r²SCAN+SOC run on Ga₂Al₅P₄Sb₃ (R3m, no. 160) finished: energy of formation = -0.42 eV/atom
PBEsol run on Pd6Ag2B (Fm-3m) finished: energy of formation = -0.17 eV/atom
BLYP run on SrY4Rh5 (P4/mmm) (remark: doubtful: it includes the strain energy of another functional's geometry) finished: energy of formation = -0.86 eV/atom
PBEsol+D3(BJ) run on Al₂SiO₅ (Pnnm, no. 58) (remark: doubtful: it includes the strain energy of another functional's geometry) finished: energy of formation = -3.08 eV/atom; vs experimental value: formation enthalpy -2588.8 kJ/mol (andalusite, 298 K)
r²SCAN run on YVSe₄ (I4₁/a, no. 88) finished: energy of formation = -1.12 eV/atom
MACE-MPA-0 (machine-learned potential) run on CoGaGe (Pnma, no. 62) finished: energy of formation = -0.21 eV/atom
BEEF-vdW run on La₂Fe₂CoPtB₄ (C222, no. 21) finished: energy of formation = -0.42 eV/atom
PET-MAD-S 1.6 (machine-learned potential) run on In₆Bi₂SbSe₃ (C2/m, no. 12) finished: energy of formation = -0.31 eV/atom
PET-MAD-S 1.6 (machine-learned potential) run on ScZr2Zn5 (I4/mmm) finished: energy of formation = -0.32 eV/atom
r²SCAN+SOC run on ScBiSe (P4/nmm, no. 129) (remark: doubtful: it includes the strain energy of another functional's geometry) finished: energy of formation = -1.16 eV/atom
HSE06 run on Au2AsPO8 (C2) finished: energy of formation = -1.06 eV/atom
HSE06 run on Na₂LiPSe₄ (I-4, no. 82) finished: energy of formation = -0.86 eV/atom
r²SCAN run on CdSn₃Te₄ (Pm-3m, no. 221) finished: energy of formation = -0.30 eV/atom
r²SCAN run on HfTa₃Mn₈ (P3m1, no. 156) (remark: doubtful) finished: energy of formation = -0.09 eV/atom
PET-OMAD-S (machine-learned potential) run on LaY₂In₆ (P6/mmm, no. 191) finished: energy of formation = -0.47 eV/atom
r²SCAN+SOC run on TaMoS₂Se₂ (P2/m, no. 10) (remark: doubtful: it includes the strain energy of another functional's geometry) finished: energy of formation = -0.95 eV/atom
r²SCAN run on TaCoCuAl (P4mm, no. 99) finished: energy of formation = -0.21 eV/atom
PET-OMat-S (machine-learned potential) run on Ag₂FeSnSeS₃ (Pmn2₁, no. 31) (remark: not the ground state) finished: energy of formation = -0.24 eV/atom
HSE06 run on NbP₂ (C2/m, no. 12) (remark: doubtful: it includes the strain energy of another functional's geometry) finished: energy of formation = -0.82 eV/atom
r²SCAN run on Mo₈AlCdGe₂C₄ (Imm2, no. 44) finished: energy of formation = -0.08 eV/atom
r²SCAN run on SnGeO₃ (P2₁/c, no. 14) (remark: doubtful: it includes the strain energy of another functional's geometry) finished: energy of formation = -1.58 eV/atom
mBEEF run on Pt8In (I4/mmm) (remark: doubtful: it includes the strain energy of another functional's geometry) finished: energy of formation = -0.15 eV/atom
MACE-MPA-0 (machine-learned potential) run on CdInPSe (R3m, no. 160) finished: energy of formation = -0.41 eV/atom
r²SCAN run on SrTaNO₂ (I4cm, no. 108) finished: energy of formation = -2.68 eV/atom